Q: What does r²SCAN+rVV10 with HSE06 band edges give for a germanium(100)/BaHfN2(001) junction?
A: The valence band offset (Ge relative to BaHfN2) is 2.05 eV and the conduction band offset (Ge relative to BaHfN2) is 0.57 eV.

Q: What does HSE give for an InGaSb2(001) [zincblende (100)]/aluminum antimonide (100) junction, lattice match 2 (remark: not checked against measurements)?
A: The valence band offset (InGaSb2 relative to AlSb) is 0.56 eV and the conduction band offset (InGaSb2 relative to AlSb) is -0.88 eV.

Q: What does r²SCAN+rVV10 with HSE06 band edges give for a manganese dioxide (101)/barium iodide (001) junction?
A: The valence band offset (MnO2 relative to BaI2) is -1.19 eV and the conduction band offset (MnO2 relative to BaI2) is -3.31 eV.

Q: What does r²SCAN+rVV10 give for I-42d CuInS2(101) on I-42d AgAlS2(101), fit 2 (remark: this method missed its lab check)?
A: The valence band offset (CuInS2 relative to AgAlS2) is 0.96 eV and the conduction band offset (CuInS2 relative to AgAlS2) is -1.21 eV.

Q: What does r²SCAN+rVV10 with HSE06 band edges give for a tribarium silicate (112)/cubic germanium telluride (110) junction?
A: The valence band offset (Ba3SiO5 relative to GeTe) is -0.22 eV and the conduction band offset (Ba3SiO5 relative to GeTe) is 4.43 eV.

Task: estimate the r²SCAN+rVV10 with HSE06 band edges result for P63/mmc GaSe(0001) on P4/nmm CaHCl(001).
Answer: valence band offset (GaSe relative to CaHCl) 1.74 eV and conduction band offset (GaSe relative to CaHCl) -1.39 eV

Task: estimate the r²SCAN+rVV10 with HSE06 band edges result for a cadmium tin phosphide (110)/silver indium sulfide (110) junction (remark: not checked against measurements).
Answer: valence band offset (CdSnP2 relative to AgInS2) 0.52 eV and conduction band offset (CdSnP2 relative to AgInS2) 0.26 eV

Q: What does r²SCAN+rVV10 with HSE06 band edges give for a barium hydride bromide (101)/RbLuO2(0001) junction?
A: The valence band offset (BaHBr relative to RbLuO2) is -3.32 eV and the conduction band offset (BaHBr relative to RbLuO2) is -4.41 eV.

Task: estimate the r²SCAN+rVV10 with HSE06 band edges result for R-3m Bi2GeTe4(0001) on Pnma PbCl2(001).
Answer: valence band offset (Bi2GeTe4 relative to PbCl2) 2.03 eV

Task: estimate the r²SCAN+rVV10 result for a copper aluminum diselenide (103)/copper indium sulfide (103) junction, lattice match 4 (remark: not checked against measurements).
Answer: valence band offset (CuAlSe2 relative to CuInS2) 0.04 eV and conduction band offset (CuAlSe2 relative to CuInS2) 1.21 eV

Task: estimate the r²SCAN+rVV10 with HSE06 band edges result for a zirconium germanate (001)/red lead (100) junction.
Answer: valence band offset (ZrGeO4 relative to Pb3O4) -1.52 eV and conduction band offset (ZrGeO4 relative to Pb3O4) 2.56 eV

Q: What does r²SCAN+rVV10 with HSE06 band edges give for an InGaSb2(100) [zincblende (110)]/ScAlN2(100) [wurtzite (11-20)] junction?
A: The valence band offset (InGaSb2 relative to ScAlN2) is 1.87 eV and the conduction band offset (InGaSb2 relative to ScAlN2) is -2.22 eV.

Q: What does r²SCAN+rVV10 with HSE06 band edges give for R-3m AgScO2(0001) on P63mc ZnO(0001)A?
A: The valence band offset (AgScO2 relative to ZnO) is 0.24 eV and the conduction band offset (AgScO2 relative to ZnO) is 1.24 eV.

Q: What does r²SCAN+rVV10 with HSE06 band edges give for Fm-3m CeO2(110) on Pm-3m KTaO3(110)?
A: The valence band offset (CeO2 relative to KTaO3) is 1.25 eV and the conduction band offset (CeO2 relative to KTaO3) is 1.30 eV.

Q: What does r²SCAN+rVV10 with HSE06 band edges give for Fd-3m Si(100) on I-42d MgGeP2(001), fit 3 (remark: this method missed its lab check)?
A: The valence band offset (Si relative to MgGeP2) is 0.13 eV and the conduction band offset (Si relative to MgGeP2) is -0.84 eV.

Q: What does r²SCAN+rVV10 with HSE06 band edges give for a barium metaniobate (021)/AlInP2(100) [zincblende (110)] junction?
A: The valence band offset (BaNb2O6 relative to AlInP2) is -3.80 eV and the conduction band offset (BaNb2O6 relative to AlInP2) is -1.64 eV.